Q: What does HSE06 give for PbBeGeO4 in I-4, No. 82?
A: The magnetic moment is 0.00 μ_B/atom.

Q: What does r²SCAN give for LaP5 in P2_1/m, No. 11?
A: The magnetic moment is 0.00 μ_B/atom.

Task: estimate the r²SCAN result for CaCdGe2O6 in R3, No. 146.
Answer: magnetic moment 0.00 μ_B/atom

Task: estimate the r²SCAN result for LiCu2P2 in I4/mmm, No. 139.
Answer: magnetic moment 0.00 μ_B/atom

Q: What does r²SCAN give for SrSn2 in R-3m, No. 166?
A: The magnetic moment is 0.00 μ_B/atom.

Q: What does r²SCAN give for ThAuSi in I41md?
A: The magnetic moment is 0.00 μ_B/atom.

Task: estimate the rev-vdW-DF2 result for K4H3(OH) in Amm2, No. 38.
Answer: magnetic moment 0.00 μ_B/atom

Q: What does r2SCAN+rVV10 give for NbS2ICl in Cm, No. 8?
A: The magnetic moment is 0.00 μ_B/atom.

Q: What does r²SCAN give for SrCaIBr3 in P2_1, No. 4?
A: The magnetic moment is 0.00 μ_B/atom.

Q: What does r2SCAN+rVV10 give for BaHg2Bi2 in R-3m, No. 166?
A: The magnetic moment is 0.00 μ_B/atom.

Q: What does r²SCAN give for Tl8B2Se6BrCl in P1, No. 1?
A: The magnetic moment is 0.00 μ_B/atom.

Task: estimate the r²SCAN result for Rb2TlPb3F9 in P3c1, No. 158.
Answer: magnetic moment 0.00 μ_B/atom

Q: What does r²SCAN give for LaN2 in I4/mmm, No. 139?
A: The magnetic moment is 0.00 μ_B/atom.

Q: What does HSE06+D3 give for Tl2O in R-3m, No. 166?
A: The magnetic moment is 0.00 μ_B/atom.

Q: What does r2SCAN+D4 give for GeCl2 in P-3m1, No. 164?
A: The magnetic moment is 0.00 μ_B/atom.

Task: estimate the r²SCAN result for HfTcH in P4/mmm, No. 123.
Answer: magnetic moment 0.00 μ_B/atom